Calculated properties

[r²SCAN+rVV10] Sn2Bi2Po5 in P-3m1: reflectance at 450 nm = 82 %, reflectance at 550 nm = 81 %, reflectance at 633 nm = 79 %, reflectance at 650 nm = 78 %